Computed values

ScF3(100) at its fivefold site, top Sc atom (originally bonded to 5 F) carrying 1 TMEDA (TMEDA = tetramethylethylenediamine), 1.62 nm² cell / r2SCAN+rVV10 / QTAIM charge of the Sc atom: 2.25 e / total Bader charge on the ligands: 0.20 e / Δz(Sc), outward positive: 0.15 Å / bond length from the Sc atom to its nearest bonded surface atom: 2.00 Å / number of surface atoms still bonded to the Sc atom: 5